Computed values

A tantalum-on-hafnium substitution paired with the oxygen vacancy in HfZrO₄ (Pc, No. 7) (polar orthorhombic phase, Hf and Zr in alternate (001) planes, charge +1, on the O site with 2 Hf at 2.13 to 2.25 Å and 2 Zr at 2.13 to 2.26 Å, atom: Hf with 6 O at 2.01 to 2.23 Å, 2.3 Å from the defect) was studied in PBEsol ΔSCF on r²SCAN geometries (remark: such values missed their lab check, which had only other elements; the frozen core may make Hf's shifts 10 to 20% too large), where its core-level Hf 4f binding-energy shift (relative to the perfect crystal) equals -0.30 eV.
A Hf atom (bonded to 6 O at 2.01 to 2.31 Å and 2 F at 2.24 to 2.52 Å; bonded to the added F; 0.2 Å into the amorphous HfO2 from the interface) at an O vacancy with added 2 F (charge 0; 1.4 Å into the amorphous HfO2 from the interface) in a stack of amorphous HfO2 on amorphous InGa3Zn2O8 was studied in HSE06 ΔSCF (remark: atoms' shifts narrowly missed their lab check; one small model of the interface; includes a wider rearrangement of the stack; the frozen core made Hf's shifts 21% too large in test molecules), where its core-level Hf 4f binding-energy shift (relative to the mean line inside the amorphous HfO2 without the defect) equals -0.16 eV.
A hafnium-on-yttrium substitution paired with a hafnium-on-yttrium substitution in cubic Y₂O₃ (Ia-3, No. 206) (charge 0, on the Y site with 6 O at 2.25 to 2.33 Å, atom: Hf with 5 O at 2.06 to 2.34 Å, part of the defect) was studied in HSE06 ΔSCF on r²SCAN geometries (remark: such values missed their lab check, which had only other elements; the frozen core may make Hf's shifts 10 to 20% too large), where its core-level Hf 4f binding-energy shift (relative to Hf on Y's site at charge +1) equals -1.66 eV.
A Hf atom (bonded to 6 O at 1.96 to 2.81 Å and 1 H at 1.99 Å; bonded to the added H; 1.2 Å into the orthorhombic Hf0.5Zr0.5O2 from the interface) at an O vacancy with added 2 H (charge +2; 0.7 Å into the amorphous SiO2 from the interface) in a stack of layer of (100)-oriented o-Hf₀.₅Zr₀.₅O₂ with an amorphous SiO₂ underlayer was studied in PBEsol ΔSCF on HSE06 geometries (remark: atoms' shifts narrowly missed their lab check; one small model of the interface; the alloy is an ordered stand-in; includes a wider rearrangement of the stack; the frozen core made Hf's shifts 21% too large in test molecules), where its core-level Hf 4f binding-energy shift (relative to the same atom without the defect) equals 0.21 eV, its initial-state part of the Hf 4f shift (relative to the same atom without the defect) equals 0.33 eV and its final-state (screening) part of the Hf 4f shift (relative to the same atom without the defect) equals -0.12 eV.
A Hf atom (bonded to 7 O at 2.04 to 2.33 Å; 3.3 Å from the defect's centre; 0.2 Å into the amorphous HfO2 from the interface) at interstitial O (charge 0; 2.2 Å into the amorphous SiO2 from the interface) in a stack of amorphous HfO2 on amorphous SiO2 was studied in PBEsol ΔSCF on HSE06 geometries (remark: atoms' shifts narrowly missed their lab check; one small model of the interface; the frozen core made Hf's shifts 21% too large in test molecules), where its core-level Hf 4f binding-energy shift (relative to the same atom without the defect) equals 0.11 eV, its initial-state part of the Hf 4f shift (relative to the same atom without the defect) equals 0.14 eV and its final-state (screening) part of the Hf 4f shift (relative to the same atom without the defect) equals -0.03 eV.
Within PBEsol ΔSCF on r²SCAN geometries, a Hf atom (bonded to 5 O at 2.08 to 2.18 Å and 1 W at 3.15 Å; 4.3 Å from the defect's centre; 3.0 Å into the monoclinic HfO2(010) from the electrode's outer plane) at N on O's site (1.5 Å outside the electrode's outer plane) in a stack of monoclinic HfO2(010) between W(110) electrodes (remark: atoms' shifts narrowly missed their lab check; one small model of the interface; atoms move off their sites; without the defect, a final state screened by an electron from the metal, up to 1 eV under the poorly screened one; a final state screened by an electron from the metal, up to 1 eV under the poorly screened one; the frozen core made Hf's shifts 21% too large in test molecules) is found to have a core-level Hf 4f binding-energy shift (relative to the same atom without the defect) of -0.05 eV, an initial-state part of the Hf 4f shift (relative to the same atom without the defect) of 0.33 eV and a final-state (screening) part of the Hf 4f shift (relative to the same atom without the defect) of -0.38 eV.
A Hf atom (bonded to 4 O at 2.01 to 2.10 Å, 1 H at 2.29 Å and 1 N at 2.43 Å; bonded to the added H; 2.5 Å into the monoclinic HfO2(001) from the electrode's outer plane) at interstitial H (1.8 Å into the monoclinic HfO2(001) from the electrode's outer plane) in a stack of monoclinic HfO2(001) between TaN(001) electrodes was studied in PBEsol ΔSCF on r²SCAN geometries (remark: atoms' shifts narrowly missed their lab check; one small model of the interface; the stack has a lower, rebuilt form; without the defect, a final state screened by an electron from the metal, up to 1 eV under the poorly screened one; a final state screened by an electron from the metal, up to 1 eV under the poorly screened one; the frozen core made Hf's shifts 21% too large in test molecules), where its core-level Hf 4f binding-energy shift (relative to the same atom without the defect) equals 0.45 eV, its initial-state part of the Hf 4f shift (relative to the same atom without the defect) equals 0.33 eV and its final-state (screening) part of the Hf 4f shift (relative to the same atom without the defect) equals 0.12 eV.
Within PBEsol ΔSCF on r²SCAN geometries, a Hf atom (bonded to 1 N at 2.06 Å and 5 O at 2.09 to 2.41 Å; bonded to the added N; 2.9 Å into the monoclinic HfO2(001) from the electrode's outer plane) at N on O's site (1.7 Å into the monoclinic HfO2(001) from the electrode's outer plane) in a stack of m-HfO₂(001) between two Ti₃AlC(001) contacts (remark: atoms' shifts narrowly missed their lab check; one small model of the interface; atoms move off their sites; the stack's own moments are left out; without the defect, a final state screened by an electron from the metal, up to 1 eV under the poorly screened one; a final state screened by an electron from the metal, up to 1 eV under the poorly screened one; the frozen core made Hf's shifts 21% too large in test molecules) is found to have a core-level Hf 4f binding-energy shift (relative to the same atom without the defect) of -0.51 eV, an initial-state part of the Hf 4f shift (relative to the same atom without the defect) of -0.44 eV and a final-state (screening) part of the Hf 4f shift (relative to the same atom without the defect) of -0.07 eV.
C on O's site next to S on O's site in monoclinic HfO2 (P21/c) (charge +2, on the O site with 3 Hf at 2.04 to 2.14 Å, atom: Hf with 5 O at 2.06 to 2.36 Å, 1 C at 2.16 Å and 1 S at 2.41 Å, 2.2 Å from the defect) was studied in HSE06 ΔSCF on r²SCAN geometries (remark: such values missed their lab check, which had only other elements; the frozen core may make Hf's shifts 10 to 20% too large), where its core-level Hf 4f binding-energy shift (relative to the perfect crystal) equals -0.45 eV.
Within LAK ΔSCF on r²SCAN geometries, a Hf atom (bonded to 6 O at 1.99 to 2.27 Å; 3.4 Å from the defect's centre; 3.5 Å into the monoclinic HfO2(010) from the electrode's outer plane) at La on Hf's site (2.8 Å into the monoclinic HfO2(010) from the electrode's outer plane) in a stack of monoclinic HfO2(010) between TiN(001) electrodes with 3.7 more O per nm² (remark: atoms' shifts narrowly missed their lab check; one small model of the interface; the shift's zero is unsure by a few tenths of an eV; the frozen core made Hf's shifts 21% too large in test molecules) is found to have a core-level Hf 4f binding-energy shift (relative to the mean line 3 to 5.5 Å from the metal in the monoclinic HfO2(010) without the defect) of -0.63 eV.
Within PBEsol ΔSCF on r²SCAN geometries, B on Si's site next to Hf on Si's site in beta-Si3N4 (P63/m) (charge -1, atom: Hf with 5 N at 1.97 to 2.60 Å, part of the defect) (remark: such values missed their lab check, which had only other elements; the frozen core may make Hf's shifts 10 to 20% too large) is found to have a core-level Hf 4f binding-energy shift (relative to Hf on Si's site at charge 0) of -0.56 eV.